First-principles data

Within optB86b-vdW on r2SCAN geometries, Fe substituting for Si in TiSi<sub>2</sub> in Cmcm (most stable of the symmetry-inequivalent sites, chemical-potential limits from the pure elements or the onset of spontaneous vacancies, other compounds neglected) (remark: not checked against measurements) is found to have a solution energy of Fe under Ti-rich conditions, relative to bulk Fe of -0.22 eV and a solution energy of Fe under Si-rich conditions, relative to bulk Fe of 0.63 eV. Within DD-PBE0 on r2SCAN geometries, interstitial Ag in a bond-switching model of normal-density amorphous SiO<sub>2</sub> (charge state 0, averaged over the lowest-energy site in each cell) (remark: not checked against measurements; the glass is a bond-switching model) is found to have an incorporation energy relative to an isolated Ag atom of 0.11 eV.